First-principles data

At the HISS level, a MoRu₆Al₅(001) slab [Immm, no. 71] (19.0 Å film) (remark: doubtful: it includes the strain energy of another functional's geometry) shows a surface energy of 2.60 J/m2.